Calculated properties

When vacancy-compensated Gd-doped HfO₂ in the antipolar Pbca structure, 6.25% Gd on cation sites, 1.56% V_O on O sites (epitaxially strained to the (111) plane of the polar phase at 0% biaxial strain, in its own lowest-energy orientation, single Hf₃₀Gd₂O₆₃ SQS) is calculated with r2SCAN+rVV10, the mean Bader charge of Gd is 2.21 e, the mean Bader charge of Hf is 2.73 e and the mean Bader charge of O is -1.37 e.